compound  space group  system  functional  remark  result
amorphous Ga-Zn-O with Ga:Zn = 2:1  -  O atom (bonded to 2 Ga and 1 Zn; 2.86 Å from the defect) at an O vacancy holding one H (charge +1; as H on metal; the missing O was bonded to 3 Ga; nearest metals Ga at 1.8 Å, Ga at 2.0 Å, Ga at 2.3 Å, Ga at 3.3 Å and Zn at 3.4 Å)  r²SCAN  not checked against measurements; a learned potential made the glass; without the cell's charged background, about 0.2 eV higher per unit of positive charge; with the core hole its sign may differ  initial-state O 1s core-level binding energy shift relative to the O average in the defect-free film 1.01 eV; O 1s BE shift (initial state only, same atom, defective minus pristine) 0.31 eV
aqueous [Cr(C2H3N3)(H2O)5]³⁺  -  octahedral, quartet, ligand bound by 1 ring N, protonated at ring N; ligand, in any protonation state: 1,2,4-triazole  ωB97M-V/SMD//B3LYP-D4 with no outer waters  -  intrinsic atomic orbital partial charge on chromium 1.59 e; intrinsic atomic orbital charge on the 1,2,4-triazole ligand 0.30 e; mean IAO partial charge on the H₂O ligands 0.22 e; IAO partial charge of the most positively charged hydrogen atom 0.456 e; spin density condensed to the chromium atom 2.96
B–Mn pair (neutral atoms, isolated)  -  lowest electronic state found, relative to the separate atoms  scalar-relativistic r2SCAN  not checked against measurements  interatomic potential energy U(r) at r = 1.4 Å 0.026 eV; interatomic potential energy U(r) at r = 1.5 Å -0.963 eV; interatomic potential energy U(r) at r = 1.6 Å -1.658 eV
hydroxylated monoclinic ZrO$_2$($\bar{1}$11) with 4.5 bridging OH nm⁻²  -  reaction hexyne → C6H10* (in which its C bonds to the surface's O; hexyne = 3-hexyne), 1.33 nm² cell, gas at 10 Pa  transition-state theory on ωB97M-V//r2SCAN+rVV10  r2SCAN+rVV10 missed its lab check on sticking probabilities; with estimated vibrations  log10 of the rate constant from the adsorbed state in s⁻¹ at 250 °C -2.7
reaction Al(N(CH3)2)(acac)* → Al(N(CH3)2)* + acac* on Al-terminated RuAl(100)  -  acac: acetylacetonate  rev-vdW-DF2  -  Al–O distance in the transition state, breaking bond 3.75 Å; modulus of the imaginary harmonic frequency of the transition structure on a rigid slab 48 cm⁻¹; q$_{ads}$(TS), net Bader charge -2.83 e; ZPE difference between transition state and initial state -0.07 eV
unimolecular decomposition of OsH$_2$(g) to OsH(g) and H(g)  -  -  CCSD(T)//ωB97X-D3(BJ)  not checked against measurements  D_0 2.77 eV
Si$_2$W  I4/mmm, tetragonal  randomly placed Ge atoms on Si sites, 12.2 per 100 lattice sites, or 18% of the Si sites  GGA-PBEsol  -  closest Ge···Ge contact 2.65 Å; minimum interatomic distance r$_{min}$ for Ge-W pairs 2.59 Å; minimum interatomic distance r$_{min}$ for Ge-Si pairs 2.60 Å; closest W···W contact 3.17 Å; minimum interatomic distance r$_{min}$ for W-Si pairs 2.56 Å; closest Si···Si contact 2.56 Å
BH$_3$ adsorbed on Si(100)-(2×1) with one OH and one H per dimer, all OH on the same side of the row  -  coverage 0.85 per nm², intact  RPBE-D3//r2SCAN+rVV10  not checked against measurements; counts from the monomer, though the vapour can be largely dimers  adsorption energy (negative if bound) -1.01 eV
gaseous InBr2⁺  -  singlet, cation of: indium dibromide  ωB97X-D3(BJ)  -  Hirshfeld charge of the indium atom 0.89 e; Hirshfeld atomic charge of each Br 0.05 e
GaAs(110), with one OH on each top Ga and one H on each top As  -  etch step *Ga + *OH + HF(g) + HF(g) → *Ga-F + HF(g) + H2O(g) (HF turning OH into H2O, with a second HF as the proton's relay), 1.35 nm² cell  rev-vdW-DF2//r2SCAN+rVV10  not checked against measurements; the surface is metastable, as it has a lower form  E(TS) − E(adsorbed state) 0.15 eV; transition-state energy vs. reactants at infinite separation -1.25 eV; reverse barrier from the adsorbed products 0.19 eV; overall energy barrier, desorption included (largest energy rise from any state to any later state) 1.06 eV
bare Mo(110)  -  reaction Mo(CO)6 → Mo(CO)5* + CO* at a full inhibitor layer of methanethiol (bound by MeSH → CH3S* + ½ H2; 7.8 per nm²), 1.54 nm² cell  rev-vdW-DF2//r2SCAN+rVV10  not checked against measurements; from a constrained structure, not a true saddle  E$_{TS}$ − E(separated reactants) 0.84 eV; surface reaction barrier starting from the adsorbed state 1.22 eV; ΔE$_{TS}$, inhibited minus uninhibited surface, each at its best site 5.47 eV
perovskite SrTiO$_3$/CaZrO$_3$ (111) superlattice  -  1 and 1 cation planes in turn, stress-free, space group Pc, pseudocubic axes a ≤ b ≤ c  GGA-PBEsol  the same calculation in r2SCAN+rVV10 missed its lab check; the cell is polar, so this may be a frozen ferroelectric's response; omits the quantum motion that keeps real SrTiO3 non-polar  frequency of the a-polarised soft phonon 112 cm⁻¹; soft-mode wavenumber along b 163 cm⁻¹; polar soft-mode frequency ω$_{SM}$ along c 163 cm⁻¹; proportion of the ionic dielectric response along a arising from the soft phonon 0.11; soft-mode fraction of the ionic dielectric constant along b 0.10; ratio of the soft-mode dielectric strength to the ionic permittivity along c 0.10